Crystal, Space group, System, Theory, Remark, Result
the reaction Ti(N(CH3)2)2* + H* → Ti(N(CH3)2)* + HN(CH3)2* on N/Ti-terminated TiN(100), -, -, rev-vdW-DF2, "the saddle is only one stage's, and another may be higher; DFT didn't follow the whole path", r(Ti···N) of the scissile bond in the transition structure 3.68 angstrom; N-H separation at the saddle point for the nascent bond 1.03 angstrom; magnitude of the TS imaginary frequency with the slab atoms held fixed 108 1/cm; net Bader charge on the adsorbate in the activated complex 0.09 e; zero-point energy correction to the forward activation energy 0.14 eV
defect complex of Al_Ga and H near the interface of amorphous SiO2 on amorphous InGaZnO4, -, 2.6 Å into the amorphous InGaZnO4 from interface 1, r2SCAN, one site in one model; not checked against measurements, "passivation reaction energy referenced to H2 molecules, with the Fermi level at mid-gap of amorphous InGaZnO4 (negative = exothermic) -1.70 eV"
beta-silicon nitride, -, "substitutional As on the Si site, net spin 0 μB at charge -1 and 1 μB at charge -2", r2SCAN, it has rearranged away from the named sites; one charge is never the lowest (negative U); such energies were too low in their lab check, "vertical photoionisation energy for electron release from charge state -2 2.35 eV; vertical luminescence energy for valence-band hole capture, initial defect charge -2 2.64 eV"
amorphous In-Ga-Zn oxide (In:Ga:Zn = 2:3:1), -, "Ga atom (with a share of the trapped electrons; neighbours O at 1.82, 1.91 and 1.92 Å; nearest metal In at 2.69 Å; 1.37 Å from the defect) at an O vacancy (charge 0; the missing O was bonded to 1 In, 1 Ga and 1 Zn; nearest metals Ga at 1.4 Å, Zn at 2.0 Å, In at 2.0 Å, In at 3.3 Å and Zn at 3.4 Å)", r2SCAN ΔSCF, not checked against measurements; a learned potential made the glass, "Ga 2p chemical shift in binding energy, referenced to the average of all Ga sites in the defect-free film -0.19 eV"
tetragonal (P42/nmc) Hf0.5Zr0.5O2 with N on 3.12% of the anion sites and compensating vacancies on 1.56% of the O sites, -, "stress-free, one quasi-random Hf16Zr16O61N2 cell", LDA, not checked against measurements, direction-averaged optical permittivity 5.52
L12 HfIr3, -, -, r2SCAN, not checked against measurements, electron-phonon coupling constant λ 0.354; electron–phonon transport coupling parameter 0.370; logarithmically averaged phonon energy ħω_log 16.3 meV
"hydroxylated monoclinic HfO2(-111), with 2.3 terminal OH and 2.3 bridging OH per nm²", -, "surface O atom (bonded to 2 H and 2 Hf; donating an H bond to O; 0.5 Å below the adsorbate-free surface's top heavy atom) beside reacted SOCl2 (split into ClOS (on Hf and O) and Cl (on Hf)), coverage 0.76 per nm²", PBEsol ΔSCF on r2SCAN+rVV10 geometries, "its lab check passed, but had no case like this; other products may be lower", BE(O 1s) relative to E_vac of the surface prior to adsorption (single-line experimental calibration) 539.39 eV; E_B(O 1s) − E_B(substrate O 1s) 4.05 eV
SiCl2* dissociation to SiCl* + Cl* at the (111) surface of rhodium, -, -, harmonic transition-state theory on RPBE//rev-vdW-DF2, -, "log10 of the rate constant of the forward reaction in s⁻¹ at 200 °C 11.2; log10 of the rate constant of the forward reaction in s⁻¹ at 300 °C 11.5; log10 of the rate constant of the forward reaction in s⁻¹ at 400 °C 11.7; log10(k_rev/s⁻¹) at 300 °C, per site at unit coverages 8.0; log10 of the reaction probability per gas-surface collision at 300 °C 0.0"
N on O's site in amorphous In-Ga-Zn oxide (In:Ga:Zn = 5:1:3), -, "at an O site originally bonded to Zn at 1.91 Å, Zn at 1.99 Å, In at 2.25 Å", HSE06 (relaxed in HSE06), "a learned potential made the glass; not checked against measurements, and a related check on crystals missed; one site in one model", charge-state transition level (+1/0) under the CBM 0.17 eV; charge-state transition level (0/-1) under the CBM 0.67 eV; charge-state transition level (+1/-1) referenced to the VBM 1.55 eV; charge-state transition level (+1/0) referenced to the VBM 1.80 eV; charge-state transition level (0/-1) referenced to the VBM 1.31 eV
beta-Ga2O3, C2/m, "vacancy of Ga next to interstitial H, in its lowest form at each charge", r2SCAN, not checked against measurements, "relaxation volume of the defect with charge -1, electron chemical potential at the VBM -3.0 Å3; relaxation volume of the defect with charge -1, electron chemical potential at the CBM -10.3 Å3"
gas-phase dissociative electron attachment e⁻ + BMe2(NHtBu) → BMe2 + NHtBu⁻, -, -, ωB97M-V//ωB97X-D3(BJ), not checked against measurements, 0 K thermochemical threshold energy 4.83 eV
m-zirconia, -, "substitutional Sb on the Zr site, charge +1, no free-carrier scattering, averaged over directions", r2SCAN + T-matrix and Boltzmann transport, this method missed its lab check on dopants that give free carriers; the defect's scattering is probably a little low; the host's anharmonic force constants fit less well than usual, "lattice thermal conductivity at room temperature for a defect concentration of 1 × 10¹⁷ cm⁻³ 10.8 W/(m·K); phonon heat conductivity for 1 × 10¹⁸ defects per cubic centimetre at room temperature 10.7 W/(m·K); lattice thermal conductivity κ_l (300 K, 1e19 defects/cm³) 10.5 W/(m·K); κ_L at room temperature with 1 × 10²⁰ defects/cm³ 8.88 W/(m·K); 300 K lattice thermal conductivity at a defect density of 1E21 cm-3 5.00 W/(m·K)"
O vacancy with added N near the amorphous Al2O3/amorphous InGaZn4O7 interface, -, 1.9 Å into the amorphous Al2O3 from interface 1, HISS, one site in one model; a lower structure may be missing; not checked against measurements, "binding energy of N relative to a free N atom (positive if bound), Fermi level at the CBM of amorphous InGaZn4O7 4.05 eV"
a 3-layer stack of WSi2N4 in AbBcBbA BcCaCcB AbBcBbA stacking, -, "sites lettered from the bottom, anions in capitals", optB86b-vdW, not checked against measurements, calculated band-gap energy 1.9 eV
the gas-phase dissociative ionization e⁻ + YCl2(NCO) → YCl2⁺ + NCO + 2 e⁻, -, -, r2SCAN-D4//ωB97X-D3(BJ), not checked against measurements, 0 K thermochemical threshold energy 11.74 eV
NH3 adsorbed on amorphous SiO2 with 4.1 F per nm², -, "coverage 0.69 per nm², intact", r2SCAN+rVV10, "one small patch, and a learned potential made the glass; the surface is metastable, as it has a lower form", "total Bader charge summed over the adsorbate atoms, net of nuclear charge 0.07 e; ΔE_vac on adsorption -0.81 eV"
Ni (nickel), Fm-3m, "N_i at the pure edge dislocation, b = (1/2)⟨110⟩,, Burgers vector 1/2⟨110⟩, line along ⟨112⟩, glide plane (111), one defect per 8.7 Å of line", RPBE, -, "nearest-neighbor distance of N in the bulk 1.85 angstrom; Lowdin charge of N, bulk -0.92 e; Hirshfeld μ(N), bulk site 0.01 μ_B"
bare C54-TiSi2(001), -, "N atom (bonded to 2 H, and to Si and Ti of the surface) of intact adsorbed NH2, coverage 0.64 per nm²", r2SCAN ΔSCF on r2SCAN+rVV10 geometries, "not checked against measurements; the thin slab distorts; the surface is metastable, as it has a lower form", "E_B(N 1s) + Φ(adsorbate-free surface) − E_B(N 1s of N bonded to 3 H in gas-phase NH3) -2.86 eV; initial-state N 1s binding energy shift (vs. N bound to 3 H in gaseous NH3, work function of the adsorbate-free surface added) 1.26 eV; final-state (FS) term of the N 1s CLS (ref. N bound to 3 H in NH3 gas, adsorbate-free surface WF added) -4.12 eV"
L12 ScGa3, -, r2SCAN structure, r2SCAN+SOC + Boltzmann transport with a constant mean free path, the same calculation in r2SCAN missed its lab check, "normal Hall coefficient at 295 K (low field, negative for n-type conduction) -1.69 ×10⁻¹⁰ m³/C"
single Nb atom on a pristine graphene monolayer without a substrate, -, where it lands, r2SCAN+rVV10, the spin state depends on the k-mesh, atomic moment of niobium by Hirshfeld analysis 3.70 μ_B; M_tot 4.96 μ_B
the gas-phase dissociative ionization e⁻ + TaMeCl4 → TaMeCl3⁺ + Cl + 2 e⁻, -, -, PBE0-D3(BJ)//ωB97X-D3(BJ), not checked against measurements, 0 K thermochemical threshold energy 10.63 eV
CoSi2 (cobalt disilicide), Fm-3m, In interstitial, r2SCAN, -, point-defect relaxation volume from a 192-site supercell calculation 20.4 Å3; nearest defect atom–Si distance 2.57 angstrom; QTAIM charge of the In defect atom 0.69 e
"model ruthenium native oxide, disordered RuO2 on Ru(0001), OH density 3.8 per nm²", -, "tricarbonyl(trimethylenemethane)ruthenium adsorbed on a full inhibitor layer of aniline (bound by aniline + OH* → C6H6N* + H2O; 3.8 per nm²), less one molecule per cell,, 1.57 nm² cell", r2SCAN+rVV10, not checked against measurements; one patch of a glass that a learned potential made, "energy of molecular adsorption, with negative values meaning bound -0.92 eV"
amorphous In2O3, -, "O atom (bonded to 5 In; 2.94 Å from the defect) at an O vacancy holding one H (charge +1; as H on metal; the missing O was bonded to 3 In; nearest metals In at 1.9 Å, In at 2.0 Å, In at 2.9 Å, In at 3.6 Å and In at 3.7 Å)", HSE06 on r2SCAN geometries, such values missed their lab check; a learned potential made the glass, ¹⁷O quadrupole coupling C_Q (eQV_zz/h) -1.57 MHz